| crystal | symmetry | system | theory | calculated band gap [eV] |
|---|---|---|---|---|
| BaCaTi2O6 | P4/mmm | -2.4% biaxial strain in the (110) plane | HSE03 | 2.87 |